Al$_2$FeLaO$_6$ [P4/mmm, tetragonal]
functional: r2SCAN
remark: not the ground state
ρ$_{calc}$: 5.663 g/cc
nearest-neighbor distance averaged over all atoms: 1.981 Å
unit cell dimension a: 3.706 Å
unit-cell parameter c: 7.360 Å
mean Fe-site bond distance (CN = 12): 2.578 Å

La2Ir4GePb3 [P-4m2]
functional: r2SCAN
ρ$_{calc}$: 12.94 g/cc
nearest-neighbor distance averaged over all atoms: 2.812 Å
unit cell dimension a: 4.523 Å
unit-cell parameter c: 10.92 Å
avg. 1NN shell distance (Pb site): 2.672 Å